antiperovskite La3InN [Pm-3m]
functional: phonons alone in r²SCAN, at 300 K
electron mean free path at 300 K: 6.8 nm

trigonal MgPd2Sn2 [P-3m1]
functional: phonons alone in PBEsol, at 300 K
electron mean free path at 300 K: 18.9 nm

AcRuGe [P4/nmm]
functional: phonons alone in r²SCAN, at 300 K
electron mean free path at 300 K: 3.4 nm

Li3NiNCl [Imm2]
functional: phonons alone in PBEsol, at 300 K
electron mean free path at 300 K: 62.3 nm

cubic Hf3InB [Pm-3m]
functional: phonons alone in PBEsol, at 300 K
electron mean free path at 300 K: 3.9 nm

tetragonal LiPd2CuH [P4/mmm]
functional: phonons alone in PBEsol, at 300 K
electron mean free path at 300 K: 21.9 nm

tetragonal MgRuGe [I4mm]
functional: phonons alone in PBEsol, at 300 K
electron mean free path at 300 K: 24.3 nm

hexagonal W3MoC4 [P-6m2]
functional: phonons alone in PBEsol, at 300 K
electron mean free path at 300 K: 23.4 nm

ScHfTcPt [F-43m]
functional: phonons alone in r²SCAN, at 300 K
electron mean free path at 300 K: 33.6 nm

Heusler ScNi2Al
functional: phonons alone in PBEsol, at 300 K
electron mean free path at 300 K: 7.4 nm

C54-titanium disilicide
functional: phonons alone in PBEsol, at 300 K
electron mean free path at 300 K: 12.5 nm

Nb2Cd [Fmmm]
functional: phonons alone in PBEsol, at 300 K
electron mean free path at 300 K: 4.9 nm

trigonal Co2NiSi6 [P-3m1]
functional: phonons alone in PBEsol, at 300 K
electron mean free path at 300 K: 15.9 nm

B2 CaHg
functional: phonons alone in PBEsol, at 300 K
electron mean free path at 300 K: 9.8 nm

tetragonal CsRh2P2 [I4/mmm]
functional: phonons alone in r²SCAN, at 300 K
electron mean free path at 300 K: 13.6 nm

tetragonal Pd5InSb [P4/mmm]
functional: phonons alone in PBEsol, at 300 K
electron mean free path at 300 K: 27.1 nm

tetragonal Be4PbAs3 [P4/mmm]
functional: phonons alone in PBEsol, at 300 K
electron mean free path at 300 K: 4.3 nm

KYbIn5 [P4/mmm]
functional: phonons alone in PBEsol, at 300 K
electron mean free path at 300 K: 5.9 nm

hexagonal SrHgSi [P63/mmc]
functional: phonons alone in PBEsol, at 300 K
electron mean free path at 300 K: 7.4 nm

TiP-type hafnium phosphide [P63/mmc]
functional: phonons alone in PBEsol, at 300 K
electron mean free path at 300 K: 12.1 nm

orthorhombic Y3P2Se [Immm]
functional: phonons alone in PBEsol, at 300 K
electron mean free path at 300 K: 14.0 nm

delta-AuSn
functional: phonons alone in PBEsol, at 300 K
electron mean free path at 300 K: 10.5 nm

hexagonal YCuPb [P63mc]
functional: phonons alone in PBEsol, at 300 K
electron mean free path at 300 K: 27.5 nm

KPtC6Sb2 [P3m1]
functional: phonons alone in PBEsol, at 300 K
electron mean free path at 300 K: 17.8 nm